r2SCAN ΔSCF on r2SCAN+rVV10 geometries gives an F atom (bonded to Hf of the surface) of reacted MoF6 (split into F5Mo (on Hf and O) and F (on Hf)) on (001) facet of monoclinic-phase HfO2, fluorinated to 7.6 bridging F per nm² (coverage 0.95 per nm²) (remark: not checked against measurements; one of several forms of this termination; the surface is metastable, as it has a lower form; other products may be lower) a F 1s BE shift (reference: F attached to Mo in MoF6 vapor) of -3.22 eV, an initial-state contribution to the F 1s core-level shift relative to F bonded to Mo in gas-phase MoF6 of -2.35 eV and a final-state contribution to the F 1s core-level shift relative to F bonded to Mo in gas-phase MoF6 of -0.87 eV.

r2SCAN ΔSCF on r2SCAN+rVV10 geometries gives a C atom (in C12H31GaN3; bonded to 2 H, N and C; C-N 1.47 Å, C-C 1.52 Å; one of 4 alike) of reacted Ga(NEt2)3 (turned into C12H31GaN3 (with H from the slab, on O)) on OH-terminated α-cristobalite SiO2(101) bearing 4.9 single Si–OH groups per square nanometer (coverage 0.61 per nm²) (remark: its lab check passed, but had no case like this; other products may be lower) a binding energy E_b of the carbon 1s level with respect to the vacuum level of the surface without adsorbates (calibrated to one measured line) of 291.06 eV.